| formula | symmetry | system | functional | density of states within about 0.2 eV of the Fermi level [states/eV per atom] |
|---|---|---|---|---|
| magnesium scandium nitride (Mg2Sc6N) | No. 225 | (1 1 1) facet, 15.7 Å thick | r2SCAN meta-GGA | 1.054 |